Computed values

Crystal & Method & Result \\
\hline
trigonal Si$_3$N$_4$ (10$\bar{1}$0) on top of cubic GaAs (110) & r2SCAN+rVV10 with HSE06 band edges & valence band discontinuity ΔE$_v$ (positive if higher in Si$_3$N$_4$) -1.75 eV; conduction band discontinuity ΔE$_c$ (positive if higher in Si$_3$N$_4$) 3.08 eV \\
cubic La$_2$Hf$_2$O$_7$ (110) on top of rhombohedral Sb$_2$Te$_3$ (0001) & r2SCAN+rVV10 with HSE06 band edges & valence band discontinuity ΔE$_v$ (positive if higher in La$_2$Hf$_2$O$_7$) -1.88 eV; conduction band discontinuity ΔE$_c$ (positive if higher in La$_2$Hf$_2$O$_7$) 3.82 eV \\
Pmn21 AgCu2PS4(010) on Pnma SrV2O6(100) & r2SCAN+rVV10 with HSE06 band edges & valence band discontinuity ΔE$_v$ (positive if higher in AgCu$_2$PS$_4$) 3.02 eV; conduction band discontinuity ΔE$_c$ (positive if higher in AgCu$_2$PS$_4$) 1.31 eV \\
P63/mmc LaSeF(10-10) on Fd-3m Si(100), fit 2 & r2SCAN+rVV10 with HSE06 band edges & valence band discontinuity ΔE$_v$ (positive if higher in LaSeF) -1.37 eV; conduction band discontinuity ΔE$_c$ (positive if higher in LaSeF) -0.0414 eV \\